MnPt4Al3 (space group I4/mmm)
functional: r²SCAN
density: 13.15 g/cm³
energy above competing phases: 79 meV/atom
cohesive energy: 5.53 eV/atom
states at Fermi level: 0.37 per eV per atom

Cs2InGaF6 (space group Fm-3m)
functional: r2SCAN+rVV10
density: 5.07 g/cm³
energy above competing phases: 34 meV/atom
cohesive energy: 4.10 eV/atom

Sr9Sb2Te6 (space group P-4m2)
functional: r2SCAN+rVV10
density: 4.65 g/cm³
energy above competing phases: 40 meV/atom
cohesive energy: 4.01 eV/atom

Lu2HfO4S (space group R-3m)
functional: r²SCAN
density: 9.55 g/cm³
cohesive energy: 7.20 eV/atom

SmAgTe2 (space group P21/c)
functional: r2SCAN+rVV10
density: 7.50 g/cm³
energy above competing phases: 13 meV/atom

Au3Ti8N6 (space group R3m)
functional: r²SCAN
density: 8.78 g/cm³
energy above competing phases: 29 meV/atom
cohesive energy: 5.99 eV/atom
states at Fermi level: 0.44 per eV per atom

AlZr3Ge2Te3 (space group Pmmn)
functional: r2SCAN+rVV10
density: 7.06 g/cm³
energy above competing phases: 19 meV/atom
cohesive energy: 5.02 eV/atom
states at Fermi level: 0.28 per eV per atom

WCo2Be (space group Fm-3m)
functional: r²SCAN
density: 11.37 g/cm³
energy above competing phases: 92 meV/atom
cohesive energy: 5.33 eV/atom
states at Fermi level: 0.20 per eV per atom

MgZn9In2Te12 (space group R3m)
functional: r²SCAN
density: 5.55 g/cm³
energy above competing phases: 34 meV/atom
cohesive energy: 2.52 eV/atom

Bi6Mg26Th4O43 (space group P-1)
functional: r2SCAN+U
density: 6.20 g/cm³
energy above competing phases: 52 meV/atom

Ba4Ir2O9 (space group P321)
functional: r²SCAN
density: 7.15 g/cm³

MgSeO3·3H2O (space group P213)
functional: GGA-PBEsol
density: 2.46 g/cm³
energy above competing phases: 62 meV/atom

RaZn2As2 (space group I4/mmm)
functional: r2SCAN+rVV10
density: 7.15 g/cm³
energy above competing phases: 6 meV/atom
cohesive energy: 3.01 eV/atom

ThHf2Se6 (space group P-31m)
functional: r2SCAN+rVV10
density: 7.02 g/cm³
energy above competing phases: 81 meV/atom
cohesive energy: 5.62 eV/atom

BeThN2 (space group Cmcm)
functional: r²SCAN
density: 9.47 g/cm³
cohesive energy: 6.39 eV/atom
measured: BeThN2 (hexagonal): density = 9.464 g/cm³ (X-ray density)

HfFe2Be3 (space group P6/mmm)
functional: r²SCAN
density: 7.55 g/cm³
energy above competing phases: 137 meV/atom
cohesive energy: 4.62 eV/atom
states at Fermi level: 0.54 per eV per atom

palladium disulfide (space group Pbca)
functional: r2SCAN+rVV10
density: 4.96 g/cm³
energy above competing phases: -30 meV/atom
cohesive energy: 3.88 eV/atom
measured: PdS2 (phase not stated): density = 4.92 g/cm³ (phase prepared at 63 kbar, 1450 C, pycnometry)

TiTaN2 (space group P63/mmc)
functional: r²SCAN
density: 10.59 g/cm³
energy above competing phases: 70 meV/atom
cohesive energy: 7.14 eV/atom
states at Fermi level: 0.46 per eV per atom

KLiCu2Si4O12 (space group C2/m)
functional: r2SCAN+U
density: 3.36 g/cm³
energy above competing phases: 39 meV/atom

MgPtBi (space group F-43m)
functional: r2SCAN+rVV10
density: 10.66 g/cm³
cohesive energy: 4.07 eV/atom
states at Fermi level: 0.37 per eV per atom

ordered In2Se1.5S1.5 (space group I41md)
functional: r2SCAN+rVV10
density: 5.26 g/cm³
energy above competing phases: -5 meV/atom
cohesive energy: 3.52 eV/atom

KCu5Si3 (space group Cmcm)
functional: r²SCAN
density: 5.22 g/cm³
energy above competing phases: 76 meV/atom
cohesive energy: 3.84 eV/atom
states at Fermi level: 0.30 per eV per atom

ScHSe (space group P-6m2)
functional: GGA-PBEsol
density: 5.17 g/cm³
energy above competing phases: -112 meV/atom

thallium pyrovanadate (space group P-3m1)
functional: r²SCAN
density: 7.21 g/cm³
energy above competing phases: -17 meV/atom
cohesive energy: 4.74 eV/atom
measured: Tl4V2O7 (phase not stated): density = 8.21 g/cm³ (292 K)

Fr6ScSb3 (space group P21/m)
functional: r2SCAN+rVV10
density: 6.04 g/cm³
energy above competing phases: 5 meV/atom

SrAl2Te4 (space group I422)
functional: r2SCAN+rVV10
density: 4.66 g/cm³
energy above competing phases: 13 meV/atom
cohesive energy: 3.75 eV/atom

Tc3Si (space group C2/m)
functional: r²SCAN
density: 9.94 g/cm³
energy above competing phases: -26 meV/atom
cohesive energy: 6.20 eV/atom
states at Fermi level: 0.54 per eV per atom
measured: Tc3Si (phase not stated): density = 9.822 g/cm³ (X-ray)

CuGa2Si4O12 (space group P21)
functional: r2SCAN+U+rVV10
density: 3.85 g/cm³
energy above competing phases: 40 meV/atom

In23MoAs7Te24Se (space group Cm)
functional: r2SCAN+rVV10
density: 5.67 g/cm³
energy above competing phases: 65 meV/atom
cohesive energy: 3.05 eV/atom

K4P2O6·4H2O (space group Cc)
functional: r²SCAN
density: 2.20 g/cm³
energy above competing phases: 37 meV/atom
cohesive energy: 4.09 eV/atom

PbCu16In8B7Se31Cl (space group P1)
functional: r2SCANh
density: 5.78 g/cm³
energy above competing phases: 54 meV/atom

NdNb3O9 (space group Pna21)
functional: r²SCAN
density: 6.03 g/cm³
energy above competing phases: 8 meV/atom